When the Sn_Se defect in Ge4Se3S (P-1) (an ordered alloy, on the 2i site with 3 Ge neighbours at a mean 2.57 Å) is calculated with r2SCAN+rVV10, the Sn–Ge nearest-neighbour bond length for charge -1 is 2.68 Å, the Sn dopant offset from the lattice site at q = -1 is 0.14 Å, the Sn–Ge nearest-neighbour bond length for charge -2 is 2.68 Å and the Sn dopant offset from the lattice site at q = -2 is 0.11 Å.